{"compound": "Ca3SeO6", "space_group": "P21/c", "method": "r²SCAN", "electron mass (along b) [m_e]": 0.90, "electron mass (at 3° from the normal to the ab plane) [m_e]": 0.95, "electron mass (at 3° from a) [m_e]": 1.5}